First-principles data

revTPSS gives IrCu [Pm-3m] (remark: doubtful: it includes the strain energy of another functional's geometry) an energy per atom referenced to the P-1 structure of -201.6 meV atom⁻¹.
r2SCAN gives eta2-AlCu (remark: doubtful: it includes the strain energy of another functional's geometry) an energy per atom referenced to the P-1 structure of -0.97 meV atom⁻¹.